First-principles data

According to WC, rhombohedral Ti2O3 (R-3m) (at 1.5 GPa) has a calculated E_gap of 0.52 eV. Experiment gives Ti2O3 (corundum, R-3c) at ambient pressure a band gap of 0.1 eV (approximate, low-temperature insulating phase).